Simulation summary

At the PBEsol level, Cu substituting for Rh (site 3 of 3) in Ru5Rh3Pt2 (P3m1) (16.7% Cu) shows a density of states within about 0.4 eV of the Fermi level of 1.113 states/eV per atom.
At the r2SCAN level, a neutral Te-on-Sn antisite in MgCu2SnTe4 (P-42m) (32-atom cell) shows a density of states within about 0.4 eV of the Fermi level of 0.179 states/eV per atom.
At the HSE06 level, orthorhombic Sc₂PdCuAl₄ (Amm2, orthorhombic) shows a density of states within about 0.4 eV of the Fermi level of 0.255 states/eV per atom.
At the r2SCAN level, the Ni(Si) defect (10-fold site) in orthorhombic RuIr₃Si₂ (Pmc2₁, orthorhombic) (12.5% Ni doping) shows a density of states within about 0.4 eV of the Fermi level of 0.615 states/eV per atom.
According to PBEsol, a neutral Cu vacancy (site 1 of 3) in PtPd4Cu3 (Pmma) (32-atom cell) has a density of states within about 0.4 eV of the Fermi level of 1.000 states/eV per atom.
According to PBEsol, trigonal Nb₂VS₆ (P3̄1m, trigonal) has a density of states within about 0.4 eV of the Fermi level of 0.640 states/eV per atom.
At the r2SCAN+rVV10 level, Au substituting for Pd in YPdAs2 (C2/m) (1 in 8) (remark: doubtful: the cells may differ in a second way, such as a distortion that only some of them made, so their differences needn't come from the stated change) shows a density of states within about 0.4 eV of the Fermi level of 0.573 states/eV per atom.
According to PBEsol, the Pb(Sb) defect (4-fold site) in orthorhombic LaCu₂Sb₂ (Cmme, orthorhombic) (1 in every 12 substituted) has a density of states within about 0.4 eV of the Fermi level of 0.300 states/eV per atom.
At the r2SCAN+SOC level, the Hf(Ti) defect in tetragonal Ti₂RuAu (P4/mmm, tetragonal) (1 in every 16 substituted) shows a density of states within about 0.4 eV of the Fermi level of 0.829 states/eV per atom.
According to HSE06, trigonal ordered Ta₀.₅Nb₀.₅N (P321, trigonal) has a density of states within about 0.4 eV of the Fermi level of 0.086 states/eV per atom.
At the SOGGA level, tetragonal Ti₂ZnSb₃ (P4̄m2, tetragonal) shows a density of states within about 0.4 eV of the Fermi level of 0.661 states/eV per atom.
At the r2SCAN level, the Al(Mg) defect in tetragonal MgTiTa (P4/nmm, tetragonal) (12.5% Al doping) shows a density of states within about 0.4 eV of the Fermi level of 0.886 states/eV per atom.
At the PBEsol level, the Ga(Fe) defect (next to 9 Fe and 3 Mn) in trigonal MnFe₂Co₂ (P3m1, trigonal) (6.25% Ga doping) (remark: doubtful) shows a density of states within about 0.4 eV of the Fermi level of 1.327 states/eV per atom, a spin polarisation near the Fermi level of 0.75 %, a net spin moment of the cell of 24.63 μB and a largest spin moment on one atom of 1.893 μB.
At the vdW-DF level, the Pb(Sn) defect (site 1 of 2) in tetragonal In₅Sn₃ (P4/mmm, tetragonal) (8.33% Pb doping) (remark: doubtful) shows a density of states within about 0.4 eV of the Fermi level of 0.465 states/eV per atom.
At the OFR2 level, the Ta(Sn) defect (site 4 of 4) in trigonal ordered SnS₁.₅Se₀.₂₅Te₀.₂₅ (P3m1, trigonal) (1 in every 16 substituted) shows a density of states within about 0.4 eV of the Fermi level of 0.180 states/eV per atom.
According to PBEsol, the neutral V(Cu) defect (site 2 of 2) in tetragonal WPd₅Cu₄ (P4/mmm, tetragonal) (40-atom supercell) has a density of states within about 0.4 eV of the Fermi level of 0.815 states/eV per atom.
At the r2SCAN level, Zr substituting for Nb (site 2 of 2) in TaNb5Ir2 (P-4m2) (1 in 20) shows a density of states within about 0.4 eV of the Fermi level of 0.632 states/eV per atom.
According to PBEsol, orthorhombic Mn₂Zn₅Ga (Pbam, orthorhombic) has a density of states within about 0.4 eV of the Fermi level of 0.461 states/eV per atom, a spin polarisation near the Fermi level of -8.84 % and a largest spin moment on one atom of 2.693 μB.
According to PBEsol, a neutral C interstitial in Hf4Nb2C3N3 (P2/m) (24-atom cell) has a density of states within about 0.4 eV of the Fermi level of 0.284 states/eV per atom.
At the HSE06 level, tetragonal RuCuAl₄ (I4/mmm, tetragonal) shows a density of states within about 0.4 eV of the Fermi level of 0.379 states/eV per atom.
According to HSE06, the Cd(Al) defect (next to 3 Ag and 9 Al) in rhombohedral AgAl (R3̄m, rhombohedral) (1 in every 16 substituted) has a density of states within about 0.4 eV of the Fermi level of 0.250 states/eV per atom.
According to PBEsol, the Pt(Co) defect (site 1 of 3) in orthorhombic La₂Co₅B₄ (Fmmm, orthorhombic) (1 in every 15 substituted) has a density of states within about 0.4 eV of the Fermi level of 0.509 states/eV per atom.
According to LDA, Sc2CoSiGe (C2/m) has a density of states within about 0.4 eV of the Fermi level of 0.666 states/eV per atom.
At the r2SCAN level, B2 NiAl (Pm-3m) shows a density of states within about 0.4 eV of the Fermi level of 0.434 states/eV per atom.